Calculated properties

1. La3InN (Cmcm), (011) surface: r²SCAN surface energy σ 0.77 J m⁻²
2. Hf4Rh5Ir (C2/m), (010) surface: r²SCAN surface energy σ 2.29 J m⁻²